{"formula": "rhombohedral KAlSe2", "sg": "R-3m", "xc": "LC-ωPBE", "theoretical energy band gap [eV]": 7.53}
{"formula": "rhombohedral Y3Sc2Al2N7", "sg": "R-3m", "xc": "r2SCAN+D3(BJ)-ATM", "theoretical energy band gap [eV]": 0.52}